First-principles data

Formula  Symmetry  Case  Theory  Remark  Result
β-Si3N4  P63/m  C on Si's site next to Hf on Si's site, in its lowest form at each charge  HSE06  not checked against measurements  formation energy change ΔE_form of the defect in charge state 0 for a -1.5% hydrostatic change in cell volume 114 meV; formation energy change ΔE_form of the defect in charge state 0 for a +1.5% hydrostatic change in cell volume -121 meV; change in defect formation energy at -2% biaxial strain in the (001) plane for charge state 0 425 meV; change in defect formation energy at +2% biaxial strain in the (001) plane for charge state 0 -584 meV; change in defect formation energy at -1% strain under uniaxial stress along [100] for charge state 0, most favorable orientation -42 meV; change in defect formation energy at +1% strain under uniaxial stress along [100] for charge state 0, most favorable orientation -249 meV
dissociation of adsorbed Al(CH3)2Cl into adsorbed Al(CH3)2 and Cl on the F-covered, Al-terminated Al3Ta(110) surface (15.1 F nm⁻²)  -  lateral cell area: 1.4 nm²  rev-vdW-DF2  the layer has a lower arrangement that the search missed; the surface itself rearranges; counts from the reactant's rearranged layer; the search may have missed a lower arrangement of the layer; may include a further rebuilding of the surface  d(Al–Cl) at the transition state for the bond being cleaved 2.75 Å; modulus of the imaginary harmonic frequency of the transition structure on a rigid slab 61 cm-1; q_ads(TS), net Bader charge 0.13 e; zero-point vibrational energy correction to the forward reaction barrier -0.01 eV
amorphous In-Ga-Zn oxide (In:Ga:Zn = 1:3:6)  -  H atom (of a hydroxyl; nearest O at 0.990 and 1.81 Å; its O has In at 2.10 Å (which has 5 O), Zn at 2.26 Å (5 O), In at 2.28 Å (5 O)) at an O vacancy holding two H (charge +2; as one H on metal and a hydroxyl; the missing O was bonded to 3 In and 1 Zn; nearest metals In at 2.2 Å, In at 2.4 Å, Zn at 2.5 Å, In at 3.1 Å and In at 3.2 Å)  LAK on r2SCAN geometries  such values missed their lab check, which had only other elements; a learned potential made the glass  ²H C_Q 0.221 MHz; EFG asymmetry parameter η 0.02
orthorhombic HfO2  Pca2_1, no. 29  zirconium-on-hafnium substitution paired with an oxygen interstitial, charge +1, spin 1/2, about C1 symmetry, nucleus: Zr with 8 O at 2.05 to 2.30 Å, part of the defect, 2.2 Å from the atom with the most spin  r2SCAN on HSE06 geometries  this charge is never the stable one; the electron may be partly the host's own; the isotropic part lacks core polarization; in a test radical the isotropic part was over 25% off the all-electron value  ⁹¹Zr dipolar hyperfine term T (A∥ = a_iso + 2T) 0.40 MHz